DFT results

With transition-state theory with Eckart tunneling on ωB97M-V//ωB97X-D3(BJ), we obtain for the gas-phase reaction CH3CH2SH + cyclo[OSiH2OSiH2OSiH2OSiH2] → CH3CH2SSiH2OSiH2OSiH2OSiH2OH (second reactant: a molecular model of a siloxane ring of four Si; surface modeled: silica) (remark: not checked against measurements) a log10 of the high-pressure-limit rate constant (cm³ molecule⁻¹ s⁻¹) at 100 °C of -34.3, a log10 of the high-pressure-limit rate constant (cm³ molecule⁻¹ s⁻¹) at 200 °C of -30.4, a log10 of the high-pressure-limit rate constant (cm³ molecule⁻¹ s⁻¹) at 300 °C of -27.8 and a log10 of the high-pressure-limit rate constant (cm³ molecule⁻¹ s⁻¹) at 400 °C of -26.0.
With transition-state theory with Eckart tunneling on ωB97M-V//ωB97X-D3(BJ), we obtain for the gas-phase silylation Ir(CH2CHCHCH2)Cp + SiH4 → Ir(CH2CHCHCH2)(SiH3) + CpH (remark: not checked against measurements; in ωB97M-V at 300 °C it's limited by the products' separation, so only an upper bound) a log10 of the high-pressure-limit rate constant (cm³ molecule⁻¹ s⁻¹) at 100 °C of -35.1, a log10 of the high-pressure-limit rate constant (cm³ molecule⁻¹ s⁻¹) at 200 °C of -29.0, a log10 of the high-pressure-limit rate constant (cm³ molecule⁻¹ s⁻¹) at 300 °C of -25.0 and a log10 of the high-pressure-limit rate constant (cm³ molecule⁻¹ s⁻¹) at 400 °C of -22.5.
Calculations on the gas-phase protolysis RuCp2 + CH3OH → Ru(CH3O)Cp + CpH with transition-state theory with Eckart tunneling on PBE0-D3(BJ)//ωB97X-D3(BJ) (remark: the same calculation in ωB97M-V missed its lab check on rates) yield a log10 of the high-pressure-limit rate constant (cm³ molecule⁻¹ s⁻¹) at 100 °C of -42.0, a log10 of the high-pressure-limit rate constant (cm³ molecule⁻¹ s⁻¹) at 200 °C of -34.9, a log10 of the high-pressure-limit rate constant (cm³ molecule⁻¹ s⁻¹) at 300 °C of -30.9 and a log10 of the high-pressure-limit rate constant (cm³ molecule⁻¹ s⁻¹) at 400 °C of -28.2.
Calculations on the gas-phase reaction Hf(MeCp)2(CH3)2 + SiH3OH → Hf(OSiH3)(MeCp)(CH3)2 + MeCpH (second reactant: a molecular model of a lone silanol, in its smallest model; surface modeled: silica; MeCpH: 1-methylcyclopentadiene) with transition-state theory with Eckart tunneling on ωB97M-V//ωB97X-D3(BJ) (remark: not checked against measurements; part of the path wasn't followed, so the barrier may be higher) yield a log10 of the high-pressure-limit rate constant (cm³ molecule⁻¹ s⁻¹) at 100 °C of -23.9, a log10 of the high-pressure-limit rate constant (cm³ molecule⁻¹ s⁻¹) at 200 °C of -22.1, a log10 of the high-pressure-limit rate constant (cm³ molecule⁻¹ s⁻¹) at 300 °C of -20.9 and a log10 of the high-pressure-limit rate constant (cm³ molecule⁻¹ s⁻¹) at 400 °C of -20.0.
With transition-state theory with Eckart tunneling on ωB97M-V//ωB97X-D3(BJ), we obtain for the gas-phase ligand exchange IrCp(CO)2 + AlH3 → IrH(CO)2 + AlH2Cp (remark: not checked against measurements; in ωB97M-V at 300 °C it's limited by the products' separation, so only an upper bound; one step's saddle wasn't found in DFT) a log10 of the high-pressure-limit rate constant (cm³ molecule⁻¹ s⁻¹) at 100 °C of -23.7, a log10 of the high-pressure-limit rate constant (cm³ molecule⁻¹ s⁻¹) at 200 °C of -20.2, a log10 of the high-pressure-limit rate constant (cm³ molecule⁻¹ s⁻¹) at 300 °C of -18.0 and a log10 of the high-pressure-limit rate constant (cm³ molecule⁻¹ s⁻¹) at 400 °C of -17.1.
Calculations on the gas-phase ligand exchange SiF4 + AlH(CH3)2 → SiHF3 + Al(CH3)2F with transition-state theory with Eckart tunneling on PBE0-D3(BJ)//ωB97X-D3(BJ) (remark: not checked against measurements; overstated, as the saddle lies below the reactants) yield a log10 of the high-pressure-limit rate constant (cm³ molecule⁻¹ s⁻¹) at 100 °C of -12.3, a log10 of the high-pressure-limit rate constant (cm³ molecule⁻¹ s⁻¹) at 200 °C of -12.7, a log10 of the high-pressure-limit rate constant (cm³ molecule⁻¹ s⁻¹) at 300 °C of -13.0 and a log10 of the high-pressure-limit rate constant (cm³ molecule⁻¹ s⁻¹) at 400 °C of -13.1.
Calculations on the silylation channel of the gas-phase SiH₃N(CH₃)₂ + SiHCl₃ reaction leading to CH₃N(CH₃)SiH₂SiCl₃ + H₂ with transition-state theory with Eckart tunneling on PW6B95-D3(BJ)//ωB97X-D3(BJ) (remark: not checked against measurements) yield a log10 of the high-pressure-limit rate constant (cm³ molecule⁻¹ s⁻¹) at 100 °C of -43.2, a log10 of the high-pressure-limit rate constant (cm³ molecule⁻¹ s⁻¹) at 200 °C of -37.4, a log10 of the high-pressure-limit rate constant (cm³ molecule⁻¹ s⁻¹) at 300 °C of -33.6 and a log10 of the high-pressure-limit rate constant (cm³ molecule⁻¹ s⁻¹) at 400 °C of -30.9.
With transition-state theory with Eckart tunneling on PW6B95-D3(BJ)//ωB97X-D3(BJ), we obtain for the gas-phase silylation TaF5 + Si2H6 → Ta(SiH3)F4 + SiH3F (remark: not checked against measurements) a log10 of the high-pressure-limit rate constant (cm³ molecule⁻¹ s⁻¹) at 100 °C of -27.8, a log10 of the high-pressure-limit rate constant (cm³ molecule⁻¹ s⁻¹) at 200 °C of -25.0, a log10 of the high-pressure-limit rate constant (cm³ molecule⁻¹ s⁻¹) at 300 °C of -23.1 and a log10 of the high-pressure-limit rate constant (cm³ molecule⁻¹ s⁻¹) at 400 °C of -21.8.